## Mg4CdO5 (I4/m)
PBEsol results
directionally averaged long-wavelength refractive index: 1.938
birefringence Δn (ne − no): 0.046

## ScLu₃Se₃O₄ (Amm2), in the Lu₃ScS₃O₄ lattice
PBEsol results
remark: doubtful
directionally averaged long-wavelength refractive index: 3.857

## Ba₄SbI₄Cl (Immm)
PBEsol results
remark: doubtful
directionally averaged long-wavelength refractive index: 2.205

## Ca₃S₂Te (P3̄m1)
PBEsol results
directionally averaged long-wavelength refractive index: 2.451

## ordered Mg₀.₁₂₅Zn₀.₈₇₅S₀.₅Se₀.₅ (P3m1)
PBEsol results
directionally averaged long-wavelength refractive index: 2.530

## NaAsSe₂ (R3̄m)
PBEsol results
directionally averaged long-wavelength refractive index: 3.784

## YSi₂TaO₈ (I4̄)
PBEsol results
directionally averaged long-wavelength refractive index: 2.138
birefringence Δn (ne − no): -0.038

## ordered MgSn₀.₅Si₀.₅N₂ (I4̄2m)
PBEsol results
directionally averaged long-wavelength refractive index: 2.320

## ordered ZnIn₀.₅Al₁.₅O₄ (R3̄m)
PBEsol results
directionally averaged long-wavelength refractive index: 1.953
birefringence Δn (ne − no): 0.085

## YGaAl2N4 (P-42m)
PBEsol results
directionally averaged long-wavelength refractive index: 2.458
birefringence Δn (ne − no): 0.034

## Ga₂SSe₂ (Imm2)
PBEsol results
directionally averaged long-wavelength refractive index: 2.739

## LaRbSSe (R3m)
PBEsol results
directionally averaged long-wavelength refractive index: 2.261
birefringence Δn (ne − no): -0.303

## Sr₃Se₂Te (P3̄m1)
PBEsol results
directionally averaged long-wavelength refractive index: 2.400
birefringence Δn (ne − no): -0.011

## Al₂Be₂Si₂P₃N₃ (P1)
r2SCAN+D3(BJ) results
directionally averaged long-wavelength refractive index: 2.757

## YGaN2 (P-4m2)
PBEsol results
directionally averaged long-wavelength refractive index: 2.684

## MgAl2TiO6 (R-3)
PBEsol results
directionally averaged long-wavelength refractive index: 1.970
birefringence Δn (ne − no): -0.309